Simulation summary

r2SCAN predicts that the C49-TiSi2 (001) surface (3.6 Å thick film) (remark: doubtful: it includes the strain energy of another functional's geometry) has a surface energy per unit area of 1.77 J m⁻². PBE predicts that SnSi3O8 in C2/m has an average distance between Si and its 6 nearest neighbours of 1.821 Å. PBE+D3(BJ) gives a sheet of CaH2O2 in P-3m1 (3 layers) a cleavage energy of 0.51 J m⁻². r2SCAN predicts that neutral carbon at an interstitial site (C_i) in face-centered cubic Co (27 atoms per supercell) has a largest displacement magnitude among host-lattice atoms of 0.096 Å. PET-OMat-S (machine-learned potential) predicts that trigonal Li2ZnSi3 in P3m1 has a C44 of 43.73 GPa. RPBE gives the (001) surface of PdSe2 in Pa-3 (6.3 Å film) a D(E) averaged from about 0.2 eV below to about 0.2 eV above EF of 0.239 states/eV per atom. PBE predicts that monoclinic BaNi2As2 in C2/m has a D(E) averaged from about 0.2 eV below to about 0.2 eV above EF of 0.731 states/eV per atom. LDA (VWN) predicts that A7 P in R-3m has a D(E) averaged from about 0.4 eV below to about 0.4 eV above EF of 0.186 states/eV per atom. PBEsol gives BeCd2 in C2/c an atomic volume of 16.8 Å^3/atom. PBEsol predicts that Ge substituting for Al in ZnAl2SnO6 in P-3m1 (1 in 8) has a unit-cell edge length a of 3.130 Å, a lattice parameter c of 13.20 Å, an average bond length at the dopant site (4 nearest neighbors) of 1.847 Å and a lattice volume change on a per-atom basis of -0.888 %. PBE predicts that the (10-10) surface of Li5Mg in P-62m (13.7 Å film) has a work function of 2.97 eV. PBEsol gives the tetragonal MgMnGe (001) surface in P4/nmm (12.9 Å thick film) a magnetic moment per atom of 0.64 μB/atom. r2SCAN predicts that orthorhombic CsRb3Na2O6 in Pmm2 has a ρ_calc of 3.578 g cm⁻³, a nearest-neighbor distance averaged over all atoms of 2.087 Å, a unit-cell edge length a of 3.886 Å, a unit-cell edge length b of 6.029 Å, a lattice parameter c of 21.05 Å and an average distance between Cs and its 6 nearest neighbours of 2.877 Å. PBE+D3(BJ) gives a freestanding sheet of monoclinic TaSnS3Se in Pm (1L nanosheet) a D(E) averaged from about 0.2 eV below to about 0.2 eV above EF of 0.386 states/eV per atom. PW91 predicts that orthorhombic CoPt2Si6 in Immm has a formation enthalpy of -0.44 eV per atom. r2SCAN+D3(BJ) gives the 4H-Ag (0001) surface in P6_3/mmc (16.3 Å thick film) a work function of 4.45 eV. Measurements on Ag (Fm-3m) find a work function of 4.52 eV.